First-principles data

H/Si(001)-(2×1), reaction H* + H* → H2(g) (recombinative desorption) with one atom from each of two neighbouring top atoms that aren't dimerised (SiH-H and SiH-H), periodic surface cell, 2.36 nm²; transition-state theory on RPBE//r2SCAN+rVV10 (remark: r2SCAN+rVV10 missed its lab check on barriers; a lower path may exist); log10 k (k in s⁻¹) at 400 °C -5.2; log10 k (k in s⁻¹) at 600 °C -0.9; log10 k (k in s⁻¹) at 800 °C 1.8; log10 k (k in s⁻¹) at 1000 °C 3.6
Ni(cyclo[C(CHCH3)CHCHCHCH]) adsorbed on Ni-terminated δ-Ni2Si(100) (axes b < a < c); r2SCAN+rVV10//rev-vdW-DF2 (remark: the same calculation in rev-vdW-DF2 missed its lab check); E$_{form}$ (ref. Ni(s), CH$_4$(g), H$_2$(g)) 5.89 eV
[In(C$_4$H$_4$O$_5$)(H$_2$O)$_3$]⁺ in aqueous solution, octahedral, singlet, ligand bound by 1 alcohol OH and 2 carboxyl O, protonated at coordinated alcohol O; ligand, in any protonation state: L-malate; ωB97M-V/SMD//B3LYP-D4 with no outer waters; partial charge on In from IAO population analysis 1.67 e; intrinsic atomic orbital charge on the L-malate ligand -1.26 e; average IAO charge per water ligand 0.20 e; charge of the most positive hydrogen atom in the intrinsic atomic orbital basis 0.449 e
Ga-substituted wurtzite Al$_{0.67}$Sc$_{0.33}$N (16.7% cation-site substitution), (0001) film, -3% biaxial strain, one Al$_{24}$Sc$_{16}$Ga$_8$N$_{48}$ SQS; GGA-PBEsol (remark: not checked against measurements); ε$_{11}$^S (static, ⊥ c) 10.04; clamped static relative permittivity along the c axis 11.94
fluorinated hexagonal La2O3(0001), with 15.0 F per nm², band of the La-F stretch of F bonded to three La (one mode per cell), supercell cross-section 1.2 nm²; GGA-PBEsol (remark: not checked against measurements; one of several forms of this termination; less sure, as it couples to atoms that were held; rough, from few k-points); infrared intensity per cell, sum of the two in-plane polarizations 200 km/mol
CuGe$_6$La$_2$ (Amm2), structure optimized with r2SCAN, axes chosen so that c > a > b; r2SCAN+SOC + Boltzmann transport with a constant mean free path (remark: the same calculation in r2SCAN missed its lab check; so anisotropic that a polycrystal's value can lie far from the mean); normal Hall coefficient at 295 K (low field along a, negative for n-type conduction) 7.82 ×10⁻¹⁰ m³/C; ordinary Hall coefficient R$_0$ at 295 K in a weak field parallel to b (negative for electron-like carriers) 14.5 ×10⁻¹⁰ m³/C; weak-field ordinary Hall constant at 295 K for a c-axis field (positive if hole-like) 8.33 ×10⁻¹⁰ m³/C; orientation-averaged normal Hall coefficient at 295 K (low field, negative for n-type conduction) 10.2 ×10⁻¹⁰ m³/C
SiHCl$_3$* → SiHCl$_2$* + Cl* on W(110); harmonic transition-state theory on optB88-vdW//rev-vdW-DF2 (remark: the same calculation in rev-vdW-DF2 missed its lab check on barriers; it probably has a faster way to split; the saddle is mainly another motion than the bond's breaking); log10(k$_f$/s⁻¹) at 200 °C 11.2; log10(k$_f$/s⁻¹) at 300 °C 11.4; log10(k$_f$/s⁻¹) at 400 °C 11.5; log10 of the reverse rate coefficient in s⁻¹ per surface site at 300 °C, for unit coverages of the reacting species -11.4; log10 of the reactive sticking coefficient at 300 °C -0.3
*Al(CH$_3$)Br$_2$ → *AlBr$_2$ + *CH$_3$ on the Al-terminated (110) facet of Al$_3$Ti; harmonic transition-state theory on rev-vdW-DF2 (remark: this method missed its lab check on barriers); log10(k$_f$/s⁻¹) at 200 °C 8.7; log10(k$_f$/s⁻¹) at 300 °C 9.3; log10(k$_f$/s⁻¹) at 400 °C 9.7; log10 of the reverse rate coefficient in s⁻¹ per surface site at 300 °C, for unit coverages of the reacting species 11.4; log10 of the reactive sticking coefficient at 300 °C 0.0
SiO$_2$ (amorphous, Si-CH$_3$ coverage 4.1 nm⁻²), surface Si atom (bonded to 3 O, and to O of the adsorbate; 1.1 Å below the adsorbate-free surface's top heavy atom) beside reacted acetylacetone (enol) (turned into C6H11O2 (with CH3 from the slab, on Si)), coverage = 0.69/nm2; r2SCAN on r2SCAN+rVV10 geometries (remark: one small patch, and a learned potential made the glass; other products may be lower); ground-state Bader charge of Si 3.22 e; final-state Bader charge of Si, including the core-hole charge 3.46 e
low-density non-crystalline InGaZnO$_4$ (mass density 5.24 g/cm³), O atom (bonded to 3 In and 1 Zn; 2.85 Å from the defect) at an O vacancy (charge 0; the missing O was bonded to 2 In and 2 Zn; nearest metals In at 2.1 Å, In at 2.1 Å, Zn at 2.5 Å, Zn at 2.6 Å and Ga at 3.7 Å); LAK on r2SCAN geometries (remark: such values missed their lab check; a learned potential made the glass; includes a lasting rearrangement of the glass); nuclear quadrupole coupling constant C_Q of ¹⁷O -1.99 MHz
interstitial F at the coincidence interface of Si-terminated CoSi2(111) with two sheets of graphene, 1 solute atom/1.10 nm², supercell matching 3:7 surface cells, rotation θ = 10.9°, ε(graphene) = 0.1%, 0.1%; r2SCAN+rVV10 (remark: not checked against measurements; an idealized interface, with no sites tried inside the graphene); free-surface segregation energy from an interstitial site in bulk CoSi2 (negative if bound) (solute on the graphene fracture surface) -1.08 eV
wurtzite Ga0.75Sc0.25N with Lu on 16.7% of the cation sites, stress-free, one quasi-random Ga28Sc12Lu8N48 cell, single domain; r²SCAN (remark: the same calculation in r2SCAN+rVV10 missed its lab check); 33 component of the piezoelectric strain tensor d 22.2 pm/V; 31 component of the piezoelectric strain tensor d -8.3 pm/V; 15 component of the piezoelectric strain tensor d -2.9 pm/V; piezoelectric strain coefficient d33,f of a laterally clamped film, along c 11.46 pm/V
water impurity in amorphous Ga$_2$O$_3$ (one extra H2O, in molecular form or as two OH groups), at a site beside a void where it rests at charge 0 as two hydroxyls, with O bonded to Ga at 1.88 Å, Ga at 1.95 Å, and O bonded to Ga at 1.99 Å, Ga at 2.03 Å; r²SCAN (remark: a learned potential made the glass; not checked against measurements, and a related check on crystals missed; one site in one model; includes a lasting rearrangement of the glass); energy change on splitting the molecule into two hydroxyl groups -0.40 eV
gaseous TiEt4; PBE0-D3(BJ); molecular dipole 0.06 D; HOMO energy, E$_{HOMO}$ -6.84 eV; calculated ΔE$_{HOMO}$-LUMO 5.69 eV; zero-point vibrational correction 663.8 kJ/mol; standard-state entropy at 298 K 551 J/(mol K); strongest infrared absorption peak, harmonic wavenumber 3021 1/cm
Sc-substituted wurtzite GaN (33.3% cation-site substitution), (0001) film, biaxial strain ε = +1%, one Ga$_{32}$Sc$_{16}$N$_{48}$ quasirandom cell, lowest-lying unconstrained +P to −P path found, 48 f.u.; r2SCAN+rVV10 (remark: not checked against measurements); activation barrier for ferroelectric switching 79.9 meV per formula unit
reaction 3/2 Zn(C2H5)2(g) + 1/2 [IrCl3]2(g) → Ir(s) + 3/2 ZnCl2(g) + 3/2 C2H4(g) + 3/2 C2H6(g); ωB97M(2) with measured sublimation enthalpies (remark: the same calculation in ωB97M-V missed its lab check); ΔH(298 K) of reaction -4.27 eV